Computed values

H$_{5}$O$_{10}$P$_{3}$ (P$\bar{1}$) / r2SCAN+D3(BJ) / formation energy per atom -1.78 eV atom⁻¹
ordered Hf$_{0.5}$Ti$_{0.5}$WO$_{4}$ (P2/m) / GGA-PBEsol / volume 11.3 Å3/atom